Calculated properties

When the reaction HCl(g) → HCl(surface, split or whole) on initially clean β-Si$_3$N$_4$(10$\bar{1}$0) surface after adsorption of 2.3 HCl molecules per nm² (1.32 nm² supercell) is calculated with RPBE//r2SCAN+rVV10 (remark: not checked against measurements; a rebuilt layer, which a real surface needn't reach), the mean reaction energy (from zero up to this coverage) is -3.78 eV and the mean reaction energy (from 1.5 per nm² up to this coverage) is -3.88 eV.

We ran rev-vdW-DF2//r2SCAN+rVV10 on the reaction 1/2 Cl2(g) → Cl(surface) on initially bare Pt(111), after adsorbing 7.5 Cl per nm² (0.80 nm² cell) (remark: r2SCAN+rVV10 missed its lab check; r2SCAN+rVV10's magnetism here may be an artefact) and found that its mean reaction energy (from zero up to this coverage) is -1.29 eV and its mean reaction energy (from 5.0 per nm² up to this coverage) is -1.12 eV.

When the reaction HCl(g) → HCl(surface, split or whole) on initially clean bixbyite In$_2$O$_3$(111) after adsorption of 5.1 HCl/nm² (1.78 nm² supercell) is calculated with RPBE//r2SCAN+rVV10 (remark: not checked against measurements; a rebuilt layer, which a real surface needn't reach), the mean reaction energy (from zero up to this coverage) is -0.96 eV and the mean reaction energy (from 3.4 per nm² up to this coverage) is -0.40 eV.

We ran rev-vdW-DF2//r2SCAN+rVV10 on the reaction OH(surface) + HBr(g) → Br(surface) + H2O(g) on hydroxyl-covered β-Ga$_2$O$_3$(010) (5.8 bridging and 5.8 terminal OH/nm²) after OH-to-Br ligand exchange at 0.7 sites/nm² (1.37 nm² supercell) (remark: not checked against measurements) and found that its mean reaction energy (from zero up to this coverage) is -0.65 eV.

When the reaction 1/2 O2(g) → O(surface) on 4H-SiC(0001), with one H on each top Si atom, after adsorbing 2.0 O per nm² (0.98 nm² supercell) is calculated with RPBE//r2SCAN+rVV10 (remark: r2SCAN+rVV10 missed its lab check on metals; a rebuilt layer, which a real surface needn't reach; on the hexagonally stacked one of this polytype's two terraces), the mean reaction energy (from zero up to this coverage) is -3.01 eV and the mean reaction energy (from 1.0 per nm² up to this coverage) is -3.06 eV.

When the reaction HF(g) → F(surface) + 1/2 H2(g) on initially clean RuAl(110) after adsorption of 4.0 F atoms per nm² (1.00 nm² supercell) is calculated with rev-vdW-DF2//r2SCAN+rVV10 (remark: r2SCAN+rVV10 missed its lab check; a rebuilt layer, which a real surface needn't reach; r2SCAN+rVV10's magnetism here may be an artefact), the mean reaction energy (from zero up to this coverage) is -1.04 eV.

We ran HSE06//r2SCAN+rVV10 on the reaction HCl(g) → HCl(surface, split or whole) on originally adsorbate-free amorphous InGaZnO$_4$ following an uptake of 6.0 HCl per nm² (1.16 nm² supercell) (remark: not checked against measurements; a rebuilt layer, which a real surface needn't reach; one patch of a glass that a learned potential made) and found that its mean reaction energy (from zero up to this coverage) is -1.64 eV and its mean reaction energy (from 3.4 per nm² up to this coverage) is -1.14 eV.

When the reaction HF(g) → HF(surface, split or whole) on initially bare Si0.5Ge0.5(100), with buckled dimers (p(2×2)), after adsorbing 4.9 HF per nm² (1.23 nm² supercell) is calculated with HSE06//r2SCAN+rVV10 (remark: r2SCAN+rVV10 missed its lab check on metals; a rebuilt layer, which a real surface needn't reach; one random arrangement of the alloy), the mean reaction energy (from zero up to this coverage) is -2.18 eV and the mean reaction energy (from 3.3 per nm² up to this coverage) is -1.46 eV.

We ran RPBE//r2SCAN+rVV10 on the reaction NH3(g) → N(surface) + 3/2 H2(g) on N-adsorbed Mo(110) (θ = 1.2 N/nm², initially adsorbate-free surface) (0.84 nm² supercell) (remark: r2SCAN+rVV10 missed its lab check) and found that its mean reaction energy (from zero up to this coverage) is -0.50 eV.

We ran HSE06//r2SCAN+rVV10 on the reaction O(surface) + 2 HF(g) → 2 F(surface) + H2O(g) on initially clean a-Al$_2$O$_3$ after O → 2 F exchange at 9.9 O sites per nm² (1.11 nm² supercell) (remark: not checked against measurements; a rebuilt layer, which a real surface needn't reach; one patch of a glass that a learned potential made; the slab may be too thin) and found that its mean reaction energy (from zero up to this coverage) is -1.62 eV and its mean reaction energy (from 7.2 per nm² up to this coverage) is -1.22 eV.

We ran r2SCAN+rVV10 on the reaction HCl(g) → Cl(surface) + 1/2 H2(g) on (010)-oriented NiSi (Pnma axes, b shortest) with 14.2 chlorine atoms per square nanometer adsorbed on its previously bare surface (1.13 nm² supercell) (remark: not checked against measurements; a rebuilt layer, which a real surface needn't reach; the starting surface has a lower form) and found that its mean reaction energy (from zero up to this coverage) is -0.89 eV.

We ran (RPA+rSE)@PBEsol//r2SCAN+rVV10 on the reaction OH(surface) + HCl(g) → Cl(surface) + H2O(g) on hydroxylated bixbyite Y2O3(111), with 3.1 bridging OH per nm², after replacing 2.1 OH per nm² by Cl (1.94 nm² cell) (remark: not checked against measurements; rSE may overbind here) and found that its mean reaction energy (from zero up to this coverage) is -0.81 eV.

When the reaction OH(surface) + 1/2 Cl2(g) → Cl(surface) + 1/2 O2(g) + 1/2 H2(g) on rearranged form of hydroxylated hexagonal La2O3(0001), with OH, after replacing 0.8 OH per nm² by Cl (1.20 nm² cell) is calculated with rev-vdW-DF2//r2SCAN+rVV10 (remark: not checked against measurements), the mean reaction energy (from zero up to this coverage) is 0.26 eV.

We ran rev-vdW-DF2//r2SCAN+rVV10 on the reaction S(g) → S(surface) on initially bare Al(111), after adsorbing 14.5 S per nm² (0.83 nm² cell) (remark: r2SCAN+rVV10 missed its lab check; a rebuilt layer, which a real surface needn't reach) and found that its mean reaction energy (from zero up to this coverage) is -5.05 eV.

We ran rev-vdW-DF2//r2SCAN+rVV10 on the reaction 1/2 N2(g) → N(surface) on initially clean NiAl(110) after adsorption of 4.3 N atoms per nm² (0.92 nm² supercell) (remark: r2SCAN+rVV10 missed its lab check; a rebuilt layer, which a real surface needn't reach) and found that its mean reaction energy (from zero up to this coverage) is -0.27 eV and its mean reaction energy (from 1.1 per nm² up to this coverage) is -0.23 eV.

We ran HSE06//r2SCAN+rVV10 on the reaction OH(surface) + HCl(g) → Cl(surface) + H2O(g) on hydroxylated rutile SnO2(110), with 4.7 terminal OH and 4.7 bridging OH per nm², after replacing 7.0 OH per nm² by Cl (1.29 nm² cell) (remark: not checked against measurements; sensitive to the slab's thickness) and found that its mean reaction energy (from zero up to this coverage) is -0.11 eV and its mean reaction energy (from 4.7 per nm² up to this coverage) is 0.24 eV.